bare Ge(100), with buckled dimers (p(2×2)), surface Ge atom (bonded to 3 Ge, and to C of the adsorbate; 0.4 Å below the adsorbate-free surface's top heavy atom) beside reacted AlMe3 (split into C2H6Al (on Ge) and CH3 (on Ge)), coverage 0.78 per nm²; r²SCAN+rVV10 (remark: other products may be lower); min. Ge-Ge bond distance 2.46 Å; largest bonded Ge–Ge distance 2.51 Å; substrate–adsorbate bond distance d(Ge–C) 1.97 Å